Relaxed structures from a DFT study of an O vacancy near the interface of HfO2/SiO2 on Si0.5Ge0.5(001) strained to Si

They can include metastable forms and reference structures, such as a clean host or a free molecule. Learned potentials proposed many of the starting structures, and made any amorphous part.

A reaction's end (Ge40H6Hf33O130Si82), relaxed in r2SCAN:
291
Lattice="10.8885 0 0 0 10.8885 0 1.0953 -0.3708 38.3968" pbc="T T T"
O 2.868 2.731 0.005
O 8.336 8.106 0.058
Si 9.48 9.259 0.148
Si 4.051 3.848 0.167
Si 1.99 7.044 0.245
Si 4.061 9.425 0.246
Si 1.611 1.728 0.273
Si 7.502 1.797 0.433
Si 9.138 3.606 0.448
Si 7.231 6.955 0.356
Si 0.226 8.097 1.45
Si 2.852 0.081 1.507
Si 8.495 0.031 1.579
Si 5.666 2.739 1.554
Si 3.045 5.476 1.584
Ge 5.626 8.213 1.551
Ge 0.095 2.784 1.687
Si 8.329 5.399 1.694
Si 4.277 1.368 2.926
Ge 1.566 9.503 2.902
Ge 1.577 4.182 2.994
Ge 4.34 6.823 3.043
Si 9.786 6.777 2.953
Ge 7.043 9.588 2.963
Ge 9.774 1.304 3.12
Ge 6.953 4.075 3.082
Si 2.943 2.733 4.326
Si 8.414 8.158 4.319
Si 5.611 0.013 4.365
Si 8.385 2.72 4.436
Si 0.198 5.478 4.427
Si 2.95 8.21 4.374
Ge 5.661 5.472 4.516
Ge 0.282 10.828 4.468
Ge 7.01 1.343 5.784
Ge 1.643 1.395 5.826
Ge 4.22 4.077 5.823
Si 9.752 4.081 5.812
Ge 1.602 6.832 5.782
Si 4.303 9.537 5.798
Ge 9.708 9.492 5.815
Ge 7.097 6.86 5.85
Si 2.985 0.007 7.217
Si 8.389 0.014 7.201
Ge 5.652 2.728 7.209
Si 11.091 2.719 7.214
Si 8.43 5.435 7.224
Si 2.936 5.492 7.223
Ge 0.221 8.152 7.238
Si 5.649 8.187 7.219
Si 9.735 1.352 8.604
Ge 1.59 4.102 8.599
Ge 7.038 4.096 8.634
Si 4.314 6.803 8.617
Ge 1.609 9.544 8.634
Ge 7.062 9.53 8.614
Ge 4.304 1.372 8.654
Ge 9.737 6.795 8.673
Si 11.042 -0.036 9.998
Si 8.386 2.69 10.016
Si 2.989 2.804 10.018
Si 5.646 5.444 10.03
Si 2.992 8.164 10.015
Ge 5.721 0.025 10.059
Ge 11.125 5.435 10.087
Si 8.397 8.184 10.065
Ge 1.591 1.361 11.253
Ge 9.66 4.084 11.447
Ge 7.021 6.796 11.439
Ge 4.361 9.513 11.438
Ge 7.079 1.373 11.544
Si 4.348 4.108 11.48
Ge 1.636 6.843 11.469
Si 9.726 9.517 11.485
Si 2.981 0.085 12.659
Ge 11.091 2.643 12.709
Si 5.675 2.747 12.922
Si 3.037 5.508 12.86
Si 8.354 5.478 12.893
Si 11.089 8.159 12.857
Si 8.364 -0.095 12.96
Ge 5.739 8.181 12.956
Ge 1.614 4.049 14.024
Ge 1.667 9.604 14.036
Si 4.31 1.286 14.184
Ge 9.776 1.287 14.237
Si 9.747 6.809 14.28
Ge 7.006 4.13 14.382
Ge 4.273 6.892 14.413
Ge 7.136 9.443 14.591
Si 2.694 2.484 15.378
Si 10.968 5.167 15.383
Si 0.575 0.201 15.475
Si 8.745 2.944 15.524
Si 3.289 8.794 15.559
Si 5.116 10.406 15.551
Si 5.901 5.803 15.729
O 1.606 1.386 15.916
O 9.884 4.045 15.986
Si 8.404 7.772 16.063
O 7.132 6.737 16.281
H 0.847 5.791 16.482
O 3.116 3.28 16.733
H 5.303 0.035 16.941
O 8.215 2.151 16.872
O 11.173 10.293 16.878
O 2.475 8.704 17.014
O 5.063 5.447 17.084
H 8.204 0.033 17.409
Si 1.223 9.364 17.838
O 8.143 10.033 17.782
O 6.516 3.617 18.147
Si 7.867 2.753 18.345
Si 2.606 3.329 18.269
O 10.008 5.869 18.262
Si 9.664 7.47 18.329
O 1.089 3.951 18.382
O 11.109 8.223 18.387
H 7.37 10.052 18.36
Si 5.303 4.647 18.456
O 9.249 3.449 18.847
O 2.658 1.834 18.865
Si 10.525 4.486 18.949
O 3.843 4.137 18.979
O 1.858 10.213 19.066
O 7.374 1.58 19.322
O 5.925 5.566 19.632
O 8.939 7.739 19.829
Si 2.025 0.735 19.853
O 11.434 1.31 20.224
O 6.623 10.132 20.283
O 10.753 4.76 20.516
Si 7.495 0.605 20.596
O 9.087 0.314 20.751
Si 6.385 5.194 21.139
O 2.899 0.575 21.201
Si 10.359 1.065 21.378
O 7.832 4.538 21.391
Si 9.189 8.001 21.426
Hf 5.988 8.825 21.624
O 5.293 4.155 21.777
O 6.373 6.677 21.822
O 10.383 8.941 21.794
O 7.043 1.25 21.989
O 3.265 5.765 21.973
Hf 9.733 4.499 22.122
O 10.025 2.448 22.228
O 4.14 8.248 22.177
O 9.305 6.603 22.318
O 7.868 8.598 22.295
O 1.548 7.694 22.447
O 2.852 3.153 22.494
Si 3.892 4.374 22.517
O 10.976 0.276 22.654
Si 3.015 7.194 22.673
O 5.389 10.291 22.896
Hf 3.137 1.04 23.112
Hf 0.666 9.227 23.391
O 11.299 4.842 23.452
Hf 7.598 6.668 23.618
O 2.555 9.959 23.596
Hf 6.568 0.866 23.877
O 4.894 1.974 23.913
O 1.569 1.819 24.033
O 6.481 5.044 24.125
O 3.837 4.621 24.17
O 8.867 4.895 24.242
Hf 10.42 1.547 24.282
O 8.398 1.999 24.326
O 3.349 7.226 24.348
O 5.886 7.646 24.333
Hf 4.425 9.208 24.437
Hf 1.84 3.837 24.482
Hf 10.433 6.044 25.048
O 11.462 7.838 24.951
O 10.626 10.607 25.049
O 8.735 7.473 25.087
O 6.206 10.162 25.22
Hf 7.506 3.634 25.317
Hf 5.049 5.95 25.289
O 3.703 0.347 25.36
O 10.996 3.092 25.57
O 1.383 5.492 25.779
O 6.579 1.69 25.871
Hf 4.542 2.217 26.043
O 2.712 3.018 26.205
O 5.59 4.032 26.228
Hf 2.155 7.33 26.314
O 3.716 8.783 26.339
O 6.704 6.288 26.632
O 3.764 6.043 26.813
O 8.597 9.784 26.838
O 9.788 6.01 26.919
Hf 6.808 -0.237 27.085
Hf 8.301 7.601 27.09
Hf 10.52 10.429 27.1
O 1.454 0.787 27.16
O 8 3.772 27.211
O 1.279 9.128 27.175
Hf 3.016 10.483 27.213
O 9.926 1.466 27.343
Hf 0.941 2.727 27.47
O 4.693 0.888 27.661
O 6.5 8.817 27.874
Hf 6.514 4.927 28.199
O 9.974 7.959 28.331
O 1.943 6.913 28.377
O 7.271 1.145 28.507
O 10.393 3.928 28.513
O 2.25 3.801 28.628
Hf 8.88 2.509 28.688
O 4.915 3.664 28.748
Hf 3.377 5.487 28.798
O 8.024 6.186 28.859
Hf 9.957 5.87 29.066
O 5.228 6.391 29.157
O 2.772 9.729 29.175
O 10.627 10.346 29.188
Hf 0.836 8.524 29.291
Hf 5.607 1.892 29.522
O 0.937 1.881 29.66
O 7.307 3.487 29.716
Hf 5.779 8.328 29.708
O 5.418 10.485 29.966
O 3.74 1.514 30.21
O 11.072 6.95 30.426
Hf 2.372 2.981 30.512
O 9.287 1.892 30.581
O 2.921 5.122 30.689
O 7.393 8.207 30.691
Hf 3.614 10.366 30.828
Hf 10.911 0.502 30.897
O 9.55 4.675 31.055
O 4.413 8.474 31.199
O 0.931 9.371 31.2
O 5.864 2.518 31.554
Hf 7.942 3.256 31.709
O 1.959 0.867 31.916
O 1.073 3.7 31.962
Si 10.593 4.512 32.271
Si 7.726 8.415 32.259
O 3.52 3.393 32.384
O 7.095 4.938 32.402
O 9.188 7.857 32.524
Hf 11.18 7.881 32.464
O 9.895 0.105 32.588
O 2.41 7.222 32.576
O 7.476 9.964 32.625
Si 4.848 2.612 32.834
Hf 2.53 5.194 32.774
O 7.822 1.717 32.941
O 11.251 5.824 32.934
O 3.228 9.847 33.007
O 6.518 7.602 33.08
Si 8.423 0.258 33.236
O 4.277 1.128 33.199
Si 2.764 0.485 33.303
O 4.745 5.954 33.26
Hf 4.072 7.961 33.276
O 9.785 3.586 33.372
Si 6.395 5.948 33.418
O 5.456 3.326 34.17
O 11.213 8.721 34.259
O 1.946 0.783 34.626
O 2.461 5.205 34.735
O 7.204 5.849 34.833
O 8.283 0.074 34.859
Si 10.006 3.436 35.036
O 3.436 7.621 35.133
O 11.53 2.88 35.387
O 8.807 2.516 35.569
O 9.668 4.92 35.567
O 9.28 7.471 35.574
O 3.507 2.545 35.65
Si 5.135 2.801 35.701
Si 10.78 8.138 35.695
O 6.217 1.569 35.829
Si 1.979 1.954 35.76
Si 8.514 6.057 35.789
Si 2.467 6.454 35.761
Si 7.83 1.247 35.875
O 11.846 6.975 36.049
O 10.848 9.211 36.947
O 5.474 3.792 36.956
O 1.899 1.25 37.218
O 2.899 5.887 37.224
O 7.92 5.954 37.297
O 8.167 0.785 37.376
H 5.766 9.604 37.402
H 10.704 3.653 37.509
O 4.039 7.933 38.216

A reaction's end (Ge40H6Hf33O130Si82), relaxed in r2SCAN:
291
Lattice="10.8885 0 0 0 10.8885 0 1.0953 -0.3708 38.3968" pbc="T T T"
O 2.808 2.797 0.006
O 8.268 8.17 0.045
Si 9.429 9.305 0.132
Si 4.005 3.9 0.154
Si 1.938 7.08 0.246
Si 3.99 9.468 0.179
Si 1.569 1.774 0.274
Si 7.183 6.999 0.335
Si 7.461 1.842 0.422
Si 9.088 3.654 0.408
Si 0.168 8.143 1.418
Si 2.807 0.125 1.463
Si 5.618 2.79 1.518
Ge 5.558 8.266 1.483
Si 8.456 0.086 1.557
Si 3.007 5.531 1.571
Ge 10.925 2.841 1.654
Si 8.284 5.446 1.655
Ge 1.504 9.562 2.848
Si 4.218 1.424 2.869
Ge 1.51 4.248 2.943
Si 9.724 6.834 2.903
Ge 6.967 9.648 2.89
Ge 6.894 4.136 3.032
Ge 4.289 6.896 3.005
Ge 9.718 1.369 3.088
Si 2.873 2.791 4.248
Si 8.334 8.219 4.23
Si 5.543 0.072 4.293
Si 2.883 8.277 4.314
Ge 0.227 -0.001 4.413
Si 8.318 2.785 4.382
Si 0.131 5.543 4.367
Ge 5.605 5.537 4.459
Ge 6.928 1.409 5.703
Ge 4.14 4.143 5.732
Si 9.678 4.158 5.739
Ge 1.522 6.906 5.706
Si 4.228 9.613 5.721
Ge 9.616 9.555 5.715
Ge 1.576 1.471 5.751
Ge 7.032 6.942 5.771
Si 2.911 0.087 7.13
Si 8.305 0.077 7.097
Ge 5.559 2.79 7.113
Si 11.019 2.797 7.121
Si 8.356 5.52 7.135
Si 2.854 5.557 7.12
Ge 11.007 8.224 7.135
Si 5.573 8.261 7.122
Si 9.644 1.43 8.472
Ge 1.514 4.179 8.502
Ge 6.934 4.189 8.5
Si 4.222 6.88 8.489
Ge 1.491 9.638 8.498
Ge 6.971 9.611 8.513
Ge 4.217 1.45 8.573
Ge 9.658 6.869 8.588
Si 8.288 2.781 9.841
Si 2.865 8.243 9.834
Si 10.954 0.073 9.87
Si 2.899 2.886 9.93
Si 5.531 5.515 9.896
Si 8.303 8.267 9.95
Ge 5.63 0.097 9.965
Ge 11.055 5.51 9.989
Ge 1.482 1.463 11.159
Ge 9.575 4.121 11.283
Ge 1.578 6.938 11.339
Ge 6.905 6.861 11.276
Ge 4.182 9.585 11.259
Si 9.637 9.632 11.326
Ge 6.98 1.523 11.38
Si 4.244 4.206 11.383
Si 2.866 0.168 12.537
Ge 10.98 2.733 12.627
Si 8.286 0.083 12.743
Si 8.252 5.506 12.672
Ge 5.498 8.195 12.713
Si 11.023 8.283 12.666
Si 5.58 2.853 12.807
Si 2.937 5.601 12.777
Ge 1.453 4.205 13.945
Si 9.632 6.893 13.948
Ge 1.565 9.693 13.931
Si 4.168 1.42 14.044
Ge 6.819 9.658 14.092
Ge 9.673 1.37 14.161
Ge 6.954 4.217 14.249
Ge 4.195 6.934 14.372
Si 2.573 2.631 15.257
Si 10.786 5.356 15.283
Si 8.139 8.113 15.261
Si 0.494 0.297 15.394
Si 8.663 3.046 15.45
Si 3.203 8.874 15.426
Si 4.983 10.535 15.374
Si 5.943 5.9 15.638
O 1.501 1.519 15.804
O 9.739 4.215 15.89
O 7.12 7.008 16.005
H 8.892 8.814 16.323
H 0.601 6.026 16.396
O 3.096 3.41 16.591
H 5.363 0.079 16.749
O 8.209 2.242 16.796
O 11.138 10.394 16.803
O 2.406 8.76 16.88
O 5.421 5.412 17.099
H 7.936 7.266 17.72
Si 1.172 9.419 17.728
Si 2.704 3.357 18.163
O 11.067 8.28 18.264
Si 8.008 2.636 18.356
O 6.591 3.426 18.379
O 1.206 3.957 18.416
Si 5.477 4.588 18.483
O 10.241 5.859 18.526
O 8.367 7.715 18.457
O 2.748 1.817 18.633
O 9.373 3.41 18.799
O 3.959 4.133 18.866
Si 9.884 7.388 18.898
O 1.83 10.244 18.953
Si 10.655 4.393 19.064
O 7.762 1.355 19.286
Si 2.115 0.773 19.68
O 6.048 5.507 19.688
O 0.681 1.411 20.161
O 6.924 9.965 20.352
O 9.841 7.711 20.478
Si 7.773 0.438 20.619
O 10.828 4.529 20.657
O 9.374 0.169 20.915
O 3.079 0.599 20.957
Si 6.419 5.113 21.22
Si 10.651 1.009 21.417
O 7.905 4.55 21.543
Hf 6.077 8.67 21.585
O 5.286 4.075 21.776
O 4.171 8.165 21.849
O 7.217 1.156 21.956
O 3.221 5.743 21.998
O 6.318 6.536 21.973
Si 9.44 7.957 21.99
O 10.185 2.314 22.338
Hf 9.802 4.375 22.268
O 2.837 3.135 22.405
O 7.891 8.289 22.413
O 0.712 0.298 22.544
Si 3.87 4.352 22.49
O 1.603 7.813 22.452
Si 3.083 7.243 22.602
O 10.163 9.137 22.723
O 9.584 6.507 22.767
Hf 3.031 1.056 22.872
O 5.647 10.041 22.938
O 11.353 4.719 23.555
O 2.897 10.001 23.614
Hf 7.602 6.529 23.737
Hf 0.948 9.279 23.656
Hf 6.632 0.767 23.815
O 4.822 1.694 23.852
O 1.715 1.838 24.169
O 3.876 4.538 24.161
O 6.498 4.885 24.203
O 3.445 7.265 24.279
Hf 10.554 1.559 24.367
O 8.499 1.892 24.39
O 8.908 4.756 24.387
O 5.95 7.523 24.484
Hf 1.929 3.826 24.61
Hf 4.574 9.207 24.614
Hf 10.468 6.035 25.058
O 11.582 7.82 25.085
O 10.852 10.642 25.122
O 8.757 7.394 25.179
O 6.369 10.096 25.255
Hf 7.545 3.513 25.403
Hf 5.081 5.838 25.351
O 3.873 0.148 25.643
O 11.056 3.013 25.681
O 6.586 1.617 25.824
O 1.415 5.455 25.833
Hf 4.553 2.079 26.036
O 2.78 2.984 26.315
O 5.613 3.919 26.324
Hf 2.219 7.261 26.438
O 3.791 8.653 26.478
O 6.745 6.205 26.693
O 3.788 5.932 26.863
O 8.728 9.727 26.866
O 9.861 5.972 26.961
Hf 6.97 10.612 27.101
Hf 8.364 7.526 27.154
Hf 10.632 10.387 27.183
O 1.575 0.721 27.299
O 8.042 3.695 27.29
O 1.372 9.078 27.299
O 10.005 1.4 27.432
Hf 3.119 10.391 27.4
Hf 1.019 2.655 27.574
O 4.736 0.969 27.791
O 6.587 8.815 27.919
Hf 6.566 4.876 28.262
O 10.035 7.898 28.408
O 7.332 1.111 28.533
O 1.994 6.845 28.468
O 10.453 3.873 28.569
O 2.295 3.751 28.722
Hf 8.946 2.459 28.76
O 4.948 3.708 28.9
Hf 3.461 5.419 28.889
O 8.086 6.122 28.908
Hf 10.022 5.811 29.11
O 5.279 6.395 29.199
O 10.68 10.294 29.25
Hf 0.879 8.46 29.387
O 2.83 9.636 29.35
Hf 5.645 1.87 29.544
O 0.963 1.829 29.735
Hf 5.83 8.313 29.748
O 7.349 3.418 29.769
O 5.483 10.46 30.017
O 3.788 1.477 30.292
O 11.117 6.875 30.5
Hf 2.402 2.924 30.587
O 9.316 1.836 30.655
O 7.442 8.156 30.727
O 2.956 5.08 30.767
Hf 3.718 10.348 30.94
Hf 10.937 0.445 30.975
O 9.57 4.63 31.081
O 4.511 8.454 31.292
O 11.773 9.317 31.287
O 5.881 2.486 31.6
Hf 7.956 3.205 31.76
O 1.98 0.811 31.972
O 1.082 3.65 32.016
Si 10.601 4.465 32.303
Si 7.74 8.357 32.302
O 7.102 4.9 32.416
O 3.514 3.334 32.458
Hf 11.179 7.815 32.521
O 2.424 7.178 32.617
O 9.191 7.783 32.59
O 9.906 0.074 32.664
O 7.494 9.908 32.663
Hf 2.533 5.149 32.826
Si 4.861 2.564 32.867
O 7.809 1.664 32.99
O 11.257 5.762 32.996
O 6.524 7.551 33.114
O 3.246 9.797 33.077
O 4.297 1.07 33.229
Si 8.422 0.21 33.282
O 4.747 5.9 33.305
Hf 4.09 7.907 33.322
Si 2.776 0.434 33.36
O 9.761 3.545 33.388
Si 6.397 5.898 33.436
O 5.467 3.296 34.193
O 11.224 8.711 34.286
O 1.944 0.747 34.668
O 2.448 5.175 34.788
O 7.206 5.8 34.848
O 8.252 0.033 34.904
Si 9.983 3.408 35.049
O 3.437 7.589 35.18
O 11.51 2.858 35.383
O 8.782 2.493 35.589
O 9.662 4.896 35.577
O 9.277 7.452 35.581
O 3.49 2.533 35.656
Si 5.116 2.794 35.717
Si 10.77 8.133 35.712
Si 1.961 1.947 35.767
Si 8.513 6.038 35.791
Si 2.449 6.435 35.794
Si 7.798 1.226 35.892
O 6.186 1.556 35.871
O 11.834 6.975 36.09
O 5.443 3.817 36.946
O 10.818 9.235 36.936
O 1.86 1.263 37.229
O 2.865 5.866 37.261
O 7.901 5.957 37.293
H 5.678 9.639 37.325
O 8.134 0.772 37.394
H 10.671 3.697 37.477
O 3.955 7.98 38.181

A reaction's end (Ge40H6Hf33O130Si82), relaxed in r2SCAN:
291
Lattice="10.8885 0 0 0 10.8885 0 1.0953 -0.3708 38.3968" pbc="T T T"
O 2.868 2.735 0.008
O 8.336 8.111 0.059
Si 9.481 9.263 0.147
Si 4.053 3.851 0.167
Si 1.992 7.048 0.245
Si 4.062 9.43 0.247
Si 1.613 1.731 0.275
Si 7.503 1.8 0.434
Si 9.14 3.61 0.448
Si 7.232 6.958 0.355
Si 0.227 8.102 1.45
Si 2.854 0.085 1.509
Si 8.497 0.035 1.579
Si 5.668 2.744 1.554
Si 3.047 5.481 1.584
Ge 5.628 8.217 1.551
Ge 0.096 2.789 1.688
Si 8.33 5.404 1.694
Si 4.279 1.373 2.927
Ge 1.566 9.507 2.902
Ge 1.579 4.187 2.994
Ge 4.341 6.828 3.044
Si 9.787 6.783 2.954
Ge 7.044 9.593 2.964
Ge 9.775 1.309 3.121
Ge 6.954 4.08 3.082
Si 2.945 2.738 4.327
Si 8.416 8.163 4.32
Si 5.613 0.018 4.366
Si 8.387 2.726 4.437
Si 0.2 5.483 4.428
Si 2.951 8.215 4.375
Ge 5.663 5.478 4.516
Ge 0.284 10.833 4.469
Ge 1.645 1.401 5.828
Ge 7.012 1.35 5.785
Ge 4.221 4.084 5.824
Si 9.754 4.088 5.813
Ge 1.604 6.838 5.783
Si 4.304 9.543 5.799
Ge 9.709 9.498 5.816
Ge 7.098 6.865 5.851
Si 2.986 0.013 7.219
Si 8.391 0.022 7.202
Ge 5.654 2.734 7.211
Si 11.093 2.725 7.214
Si 8.432 5.441 7.226
Si 2.938 5.499 7.224
Ge 0.223 8.159 7.24
Si 5.651 8.193 7.219
Si 9.737 1.359 8.606
Ge 1.592 4.109 8.598
Ge 7.04 4.102 8.637
Si 4.315 6.81 8.619
Ge 7.063 9.538 8.613
Ge 1.61 9.551 8.637
Ge 4.306 1.378 8.656
Ge 9.737 6.803 8.675
Si 11.044 -0.028 10.002
Si 8.388 2.696 10.019
Si 2.99 2.812 10.018
Si 5.648 5.452 10.031
Si 2.993 8.172 10.018
Ge 5.723 0.03 10.061
Ge 11.127 5.442 10.087
Si 8.398 8.194 10.065
Ge 1.593 1.371 11.256
Ge 9.662 4.093 11.448
Ge 7.021 6.81 11.437
Ge 4.363 9.519 11.443
Ge 7.082 1.375 11.546
Si 4.35 4.114 11.479
Ge 1.638 6.849 11.47
Si 9.726 9.527 11.488
Si 2.986 0.097 12.663
Ge 11.092 2.652 12.712
Si 5.678 2.751 12.917
Si 3.039 5.514 12.859
Si 8.357 5.494 12.888
Si 11.089 8.168 12.856
Si 8.366 -0.091 12.972
Ge 5.741 8.188 12.964
Ge 1.616 4.059 14.026
Ge 1.673 9.608 14.033
Si 4.318 1.295 14.19
Ge 9.775 1.301 14.243
Si 9.748 6.823 14.282
Ge 7.006 4.142 14.364
Ge 4.274 6.893 14.418
Ge 7.134 9.445 14.605
Si 2.702 2.497 15.38
Si 10.974 5.185 15.383
Si 0.586 0.215 15.463
Si 8.743 2.973 15.515
Si 3.291 8.798 15.557
Si 5.117 10.413 15.562
Si 5.897 5.792 15.73
O 1.62 1.39 15.914
O 9.887 4.066 15.981
Si 8.394 7.767 16.071
O 7.132 6.719 16.28
H 0.852 5.809 16.483
O 3.113 3.288 16.741
O 8.189 2.205 16.855
O 11.173 10.32 16.885
H 5.309 0.033 16.954
O 2.46 8.703 17.005
O 5.068 5.422 17.085
H 9.319 10.516 17.479
O 8.472 10.116 17.721
H 7.852 -0.04 17.801
Si 1.222 9.363 17.84
O 6.49 3.594 18.213
Si 7.857 2.748 18.347
Si 2.594 3.331 18.275
O 10.004 5.866 18.262
Si 9.644 7.462 18.34
O 1.075 3.945 18.381
O 11.081 8.24 18.373
Si 5.287 4.646 18.475
O 2.648 1.833 18.865
O 9.239 3.443 18.856
O 3.821 4.148 18.99
Si 10.514 4.482 18.954
O 1.858 10.208 19.065
O 7.4 1.512 19.268
O 5.905 5.581 19.64
O 8.939 7.716 19.843
Si 2.02 0.733 19.854
O 11.422 1.295 20.216
O 6.611 10.108 20.296
O 10.748 4.759 20.519
Si 7.49 0.57 20.575
O 9.085 0.293 20.756
Si 6.381 5.19 21.141
O 2.892 0.571 21.2
Si 10.352 1.052 21.377
O 7.829 4.532 21.381
Si 9.186 7.991 21.437
Hf 5.988 8.813 21.624
O 5.291 4.147 21.776
O 6.373 6.667 21.834
O 10.383 8.931 21.796
O 7.036 1.249 21.959
O 3.265 5.759 21.976
Hf 9.726 4.49 22.124
O 10.023 2.439 22.222
O 4.137 8.242 22.191
O 9.304 6.594 22.33
O 7.867 8.588 22.307
O 2.848 3.146 22.492
Si 3.891 4.366 22.518
O 1.546 7.684 22.453
O 10.976 0.268 22.654
Si 3.013 7.185 22.679
O 5.381 10.29 22.892
Hf 3.135 1.032 23.111
Hf 11.553 9.22 23.394
O 11.295 4.832 23.452
Hf 7.595 6.661 23.626
O 2.551 9.953 23.597
Hf 6.566 0.866 23.853
O 4.891 1.97 23.904
O 1.568 1.812 24.033
O 6.479 5.034 24.129
O 3.837 4.611 24.172
O 8.864 4.887 24.245
Hf 10.419 1.541 24.28
O 8.397 1.993 24.316
O 5.885 7.638 24.341
O 3.347 7.215 24.354
Hf 4.427 9.201 24.433
Hf 1.838 3.831 24.481
Hf 10.432 6.038 25.049
O 11.46 7.832 24.954
O 10.625 10.602 25.049
O 8.736 7.467 25.091
O 6.209 10.162 25.207
Hf 7.504 3.625 25.318
Hf 5.046 5.942 25.292
O 3.703 0.343 25.356
O 10.995 3.085 25.57
O 1.381 5.486 25.779
O 6.578 1.686 25.859
Hf 4.542 2.211 26.035
O 2.711 3.012 26.206
O 5.589 4.025 26.234
Hf 2.155 7.325 26.314
O 3.715 8.779 26.337
O 6.703 6.284 26.635
O 3.763 6.037 26.816
O 8.598 9.778 26.836
O 9.789 6.005 26.921
Hf 6.811 -0.238 27.072
Hf 8.301 7.597 27.092
Hf 10.52 10.424 27.099
O 1.454 0.782 27.161
O 7.998 3.766 27.212
O 1.279 9.123 27.175
Hf 3.017 10.479 27.21
O 9.926 1.46 27.343
Hf 0.941 2.722 27.47
O 4.692 0.888 27.657
O 6.497 8.82 27.871
Hf 6.513 4.923 28.202
O 9.975 7.954 28.332
O 1.942 6.909 28.378
O 7.268 1.142 28.501
O 10.392 3.923 28.513
O 2.248 3.799 28.628
Hf 8.879 2.503 28.687
O 4.913 3.666 28.758
Hf 3.379 5.484 28.8
O 8.026 6.181 28.861
Hf 9.958 5.865 29.065
O 5.228 6.392 29.158
O 2.775 9.726 29.173
O 10.627 10.341 29.188
Hf 0.837 8.52 29.29
Hf 5.606 1.887 29.521
O 0.937 1.877 29.662
O 7.307 3.481 29.717
Hf 5.778 8.33 29.705
O 5.416 10.487 29.969
O 3.738 1.511 30.21
O 11.072 6.947 30.427
Hf 2.371 2.979 30.512
O 9.286 1.886 30.58
O 2.918 5.121 30.691
O 7.393 8.211 30.688
Hf 3.61 10.364 30.829
Hf 10.911 0.499 30.897
O 9.552 4.67 31.056
O 4.413 8.473 31.199
O 0.936 9.368 31.2
O 5.865 2.512 31.554
Hf 7.943 3.251 31.708
O 1.96 0.864 31.918
O 1.074 3.697 31.965
Si 10.594 4.508 32.273
Si 7.727 8.414 32.256
O 3.522 3.391 32.384
O 7.096 4.934 32.403
O 9.189 7.856 32.521
Hf 11.181 7.878 32.462
O 9.897 0.101 32.59
O 2.411 7.219 32.577
O 7.477 9.962 32.628
Si 4.849 2.609 32.834
Hf 2.531 5.192 32.775
O 7.824 1.715 32.943
O 11.251 5.821 32.935
O 3.229 9.845 33.009
O 6.52 7.599 33.077
Si 8.425 0.255 33.238
O 4.276 1.127 33.202
Si 2.765 0.483 33.305
O 4.746 5.951 33.261
Hf 4.074 7.959 33.274
O 9.786 3.585 33.375
Si 6.396 5.946 33.417
O 5.457 3.324 34.17
O 11.214 8.72 34.258
O 1.947 0.782 34.629
O 2.461 5.204 34.737
O 7.206 5.849 34.832
O 8.285 0.073 34.862
Si 10.007 3.436 35.038
O 3.438 7.621 35.133
O 11.531 2.88 35.39
O 8.808 2.515 35.573
O 9.669 4.919 35.57
O 9.281 7.471 35.575
O 3.509 2.545 35.653
Si 5.136 2.8 35.701
Si 10.781 8.138 35.694
O 6.218 1.569 35.831
Si 1.981 1.954 35.761
Si 8.516 6.057 35.789
Si 2.468 6.455 35.761
Si 7.832 1.246 35.876
O 11.848 6.977 36.052
O 10.848 9.213 36.945
O 5.475 3.792 36.955
O 1.9 1.252 37.221
O 2.902 5.89 37.225
O 7.92 5.957 37.298
O 8.168 0.786 37.378
H 5.767 9.609 37.404
H 10.708 3.658 37.511
O 4.04 7.939 38.218
